| Compound | Symmetry | Case | Method | Remark | Result |
|---|---|---|---|---|---|
| bare Si(100), with buckled dimers (p(2×2)) | - | reaction BCl3 → BCl2* + Cl* (dissociative adsorption), 1.18 nm² cell | HSE06-D3(BJ)//r²SCAN+rVV10 | not checked against measurements | reaction energy relative to the separated reactants -2.16 eV; reaction energy (from the separated reactants to the product, at the best site found) -2.45 eV |
| intermediate in the aqueous cleavage of the Si-N bond of Si(NHSiH3)3-NH2 (a cluster model of silicon nitride) by two HF | - | 3 further explicit waters, etchant at 1 mol/L, its parts already together, associative path; at this point: adduct | B3LYP-D4/C-PCM | - | d(Si–N) for the bond to the leaving group 1.991 Å; internuclear separation R(Si–F) of the new bond 1.745 Å; angle of the new bond relative to the bond to the leaving group 180 ° |
| CH<sub>3</sub>CCHCC(ads) on Mo(321) | - | - | RPBE//rev-vdW-DF2 | the same calculation in rev-vdW-DF2 missed its lab check | formation energy referenced to gas-phase CH<sub>4</sub> and H<sub>2</sub> 5.12 eV |
| monoclinic hafnium oxide | - | interstitial Mo (Mo<sub>i</sub>), net spin 1 μB at charge -1 and 0 μB at charge -2 | DD-r²SCAN | - | ε(−1/−2) − E<sub>v</sub> 5.89 eV; E<sub>c</sub> − ε(−1/−2) 0.69 eV |
| reaction Co(acac)* → Co* + acac* on Co(0001) | - | acac: acetylacetonate | optB88-vdW//rev-vdW-DF2 | the same calculation in rev-vdW-DF2 missed its lab check; the saddle has no imaginary mode on a rigid slab | intrinsic activation energy of the surface step, from the adsorbed reactant 0.52 eV |
| Ni2NbAl | Fm-3m | - | DFT-HSE06 | not checked against measurements; the lattice has imaginary phonons at 295 K in one or more functionals | spin-summed Fermi surface area 22.3 Å⁻²; average Fermi velocity 5.27 ×10⁵ m/s; electronic density of states at the Fermi energy, N(E<sub>F</sub>) 0.355 states/(eV atom) |
| amorphous In-Ga-Zn oxide (In:Ga:Zn = 5:1:6) | - | Ga atom (bonded to 5 O; 3.58 Å from the defect) at an O vacancy holding one H (charge -1; as H on metal; the missing O was bonded to 3 In; nearest metals In at 1.9 Å, In at 2.2 Å, In at 2.4 Å, In at 2.5 Å and Ga at 3.6 Å) | HSE06 on r²SCAN geometries | such values missed their lab check; a learned potential made the glass; it may ionize in a larger cell; metals trap two of the electrons, and in HSE06 such forms are almost never as stable as charge +1; includes a lasting rearrangement of the glass | nuclear quadrupole coupling constant C_Q of ⁷¹Ga -26.3 MHz |
| a 5-atom Cu cluster on Rh(111) | - | lowest form found, unreacted with the surface | DFT-PBEsol | the same calculation in r2SCAN+rVV10 missed its lab check | energy gain per atom on clustering of isolated adatoms (positive if clustering is favorable) 0.38 eV; energy required to detach a single atom from the cluster onto the bare surface as an isolated adatom 0.58 eV; per-atom energy with the bulk metal as zero 0.27 eV; binding energy per atom relative to free atoms (positive = bound) 3.80 eV; splitting energy into 3-atom + 2-atom adsorbed clusters 0.81 eV |
| interstitial Si inside the layer in free-standing monolayer 2H-WS2 | - | - | DFT-HSE06 | a charge is only barely stable | stable charge state at midgap Fermi level 0.00 e; highest accessible stable charge state q 1 e; minimum stable charge state -1 e |
| rutile tin dioxide | - | pair made of substitutional N on the O site and a vacancy on the O sublattice (NO–VO), charge +2, spin 1/2, about C2v symmetry, nucleus: O with 3 Sn at 2.02 to 2.09 Å, 4.05 Å from the atom with the most spin, mean of 2 alike | r²SCAN on HSE06 geometries | in a test radical the isotropic part was over 25% off the all-electron value | ¹⁷O Fermi contact term -0.64 MHz; anisotropic part b of the ¹⁷O hyperfine interaction (A∥ = a<sub>iso</sub> + 2b) 0.20 MHz |
| net ALD reaction TiCl<sub>4</sub>(g) + 4 SiH<sub>2</sub>I<sub>2</sub>(g) → TiSi<sub>2</sub>(s) + 4 HI(g) + 4 HCl(g) + 2 SiI<sub>2</sub>(g) | - | - | optB88-vdW//rev-vdW-DF2 | this method missed its lab check, putting depositions too far uphill | ΔE<sub>elec</sub> of reaction 8.59 eV; ΔG at 200 °C with each gas at 1 bar 5.24 eV; ΔG at 300 °C with each gas at 1 bar 4.60 eV; ΔG at 400 °C with each gas at 1 bar 3.96 eV |
| Gd-doped monoclinic ZrO<sub>2</sub> (P21/c) with Gd on 6.25% of cation sites and charge-compensating vacancies on 1.56% of O sites | - | clamped to the polar phase's (001) plane at 0% biaxial strain, in its own lowest orientation, one quasi-random Zr30Gd2O63 cell | r²SCAN+rVV10 | - | cell volume divided by the number of cation sites 35.32 Å^3; average in-plane stress (positive = tensile, negative = compressive) -1.4 GPa |